DFT results

reaction AlCpI* → AlI* + (Cp)* on Al-terminated γ-TiAl(110) by rev-vdW-DF2 (remark: this method missed its lab check) => forward activation barrier from the adsorbed reactant 0.38 eV